Computed values

Task: estimate the LDA result for a Va_Zr (q = 0) center (8-fold site) in orthorhombic Al3Zr4 (#65) (supercell size: 28 atoms).
Answer: density of states within about 0.4 eV of the Fermi level 0.702 states/eV per atom

Task: estimate the optB88-vdW result for tetragonal Al6WNb (#123) (remark: doubtful).
Answer: density of states within about 0.4 eV of the Fermi level 0.366 states/eV per atom

Task: estimate the GGA-PBE result for an Au_Mg center (14-fold site) in tetragonal Sn3Mg5K2 (#139) (Au doping level: 20%).
Answer: density of states within about 0.4 eV of the Fermi level 0.401 states/eV per atom

Q: What does WC give for cubic yttrium hexaboride (#221)?
A: The density of states within about 0.4 eV of the Fermi level is 0.121 states/eV per atom.

Q: What does PBE+D3(BJ) give for a Va_Al (q = 0) center in C16 CuAl2 (supercell size: 24 atoms)?
A: The density of states within about 0.4 eV of the Fermi level is 0.371 states/eV per atom.

Q: What does GGA-PBE give for a F_N center in tetragonal NiLaBN (#129) (F doping level: 25%)?
A: The density of states within about 0.4 eV of the Fermi level is 0.475 states/eV per atom.

Q: What does r²SCAN give for a Va_Si (q = 0) center (next to 4 Si) in rhombohedral ordered Sn0.25Si0.75 (#166) (supercell size: 32 atoms)?
A: The density of states within about 0.4 eV of the Fermi level is 0.150 states/eV per atom.

Task: estimate the r²SCAN result for an As_Ge center (site 4 of 5) in orthorhombic Ge5Sn7 (#25) (As doping level: 20%).
Answer: density of states within about 0.4 eV of the Fermi level 0.144 states/eV per atom

Q: What does r²SCAN give for a Va_Y (q = 0) center in trigonal MgAgY (#157) (supercell size: 27 atoms)?
A: The density of states within about 0.4 eV of the Fermi level is 0.762 states/eV per atom.

Q: What does LDA give for a Zn_Ge center in orthorhombic ordered Sn0.5Ge0.5 (#69) (10% Zn doping, +3% biaxial strain in the (001) plane)?
A: The density of states within about 0.4 eV of the Fermi level is 0.423 states/eV per atom.

Task: estimate the GGA-PBEsol result for a Cl_S center (6-fold site) in hexagonal Nb3S4 (#176) (1 out of 16) (remark: doubtful).
Answer: density of states within about 0.4 eV of the Fermi level 0.335 states/eV per atom

Task: estimate the GGA-PBEsol result for a Hf_Zr center in MgCu2-type V2Zr (1 out of 8).
Answer: density of states within about 0.4 eV of the Fermi level 1.799 states/eV per atom

Task: estimate the r²SCAN result for a N_H center in fluorite-type titanium hydride (1 out of 16).
Answer: density of states within about 0.4 eV of the Fermi level 0.387 states/eV per atom

Q: What does PBE+D3(BJ) give for a Va_Se (q = 0) center in orthorhombic ordered CuSe0.5Te0.5 (#25) (supercell size: 32 atoms)?
A: The density of states within about 0.4 eV of the Fermi level is 0.448 states/eV per atom.

Task: estimate the r²SCAN+rVV10 result for hexagonal Mo3TaS8 (#187).
Answer: density of states within about 0.4 eV of the Fermi level 0.167 states/eV per atom

Task: estimate the GGA-PBE result for a Zr_Hf center in orthorhombic ordered Hf0.5Ti0.5Si (#31) (Zr doping level: 12.5%).
Answer: density of states within about 0.4 eV of the Fermi level 0.350 states/eV per atom

Q: What does LDA give for hexagonal PbTaSe2 (#187) (remark: doubtful)?
A: The density of states within about 0.4 eV of the Fermi level is 0.337 states/eV per atom.

Task: estimate the LDA result for an In_Mo center in hexagonal ordered W0.5Mo0.5OS (#187) (biaxially strained by -1% in the ordered crystal's own (0001) plane, 1 out of 4) (remark: doubtful).
Answer: density of states within about 0.4 eV of the Fermi level 0.269 states/eV per atom

Task: estimate the GGA-PBE result for a neutral W vacancy in WMoGe2Si2 (Cmmm) (36-atom cell).
Answer: density of states within about 0.4 eV of the Fermi level 0.171 states/eV per atom

Q: What does AM05 give for hexagonal Nb3C2N (#182)?
A: The density of states within about 0.4 eV of the Fermi level is 0.450 states/eV per atom and the energy of mixing from NbN and NbC in the P63/mmc structure is -8.065 meV/atom.

Q: What does GFN1-xTB (tight binding) give for a neutral Sb-on-S antisite (next to 3 Mo and 1 Sb) in Mo6SbS8 (R-3) (30-atom cell)?
A: The density of states within about 0.4 eV of the Fermi level is 0.674 states/eV per atom.

Q: What does r²SCAN give for tetragonal NbTiN2 (#141)?
A: The density of states within about 0.4 eV of the Fermi level is 0.457 states/eV per atom.

Task: estimate the GGA-PBE result for a neutral Ti vacancy in Zr3Ti2Si3 (P63/mcm) (32-atom cell).
Answer: density of states within about 0.4 eV of the Fermi level 0.646 states/eV per atom

Task: estimate the GGA-PBE result for a Ba_La center in trigonal Al2LaGe2 (#164) (1 out of 6).
Answer: density of states within about 0.4 eV of the Fermi level 0.342 states/eV per atom

Q: What does revPBE give for a H_i (q = 0) center in cubic CoMoSi (#216) (supercell size: 24 atoms) (remark: doubtful)?
A: The density of states within about 0.4 eV of the Fermi level is 0.940 states/eV per atom.

Task: estimate the r²SCAN result for a Zn_Cu center in lautite (CuAsS) (Zn doping level: 12.5%).
Answer: density of states within about 0.4 eV of the Fermi level 0.105 states/eV per atom

Q: What does r²SCAN give for Ni substituting for Be in antifluorite Be2B (Fm-3m) (1 in 32)?
A: The density of states within about 0.4 eV of the Fermi level is 0.225 states/eV per atom.

Task: estimate the optB88-vdW result for As substituting for Ge (next to 4 Pd and 5 Pt) in PdPtGe (Cm) (1 in 9).
Answer: density of states within about 0.4 eV of the Fermi level 0.220 states/eV per atom

Task: estimate the RPBE result for Si4C3Ge (Amm2).
Answer: density of states within about 0.4 eV of the Fermi level 0.102 states/eV per atom

Q: What does GGA-PBE give for a neutral Mo-on-P antisite in NiMoP2 (P63/mmc) (32-atom cell)?
A: The density of states within about 0.4 eV of the Fermi level is 0.371 states/eV per atom.

Q: What does r²SCAN give for a Cu_As (q = 0) center in hexagonal CuEuAs (#194) (supercell size: 24 atoms) (remark: doubtful)?
A: The density of states within about 0.4 eV of the Fermi level is 1.061 states/eV per atom and the spin polarisation near the Fermi level is 81.80 %.

Q: What does LDA give for a neutral C vacancy in Zr4CN3 (Pmmm) (32-atom cell)?
A: The density of states within about 0.4 eV of the Fermi level is 0.330 states/eV per atom.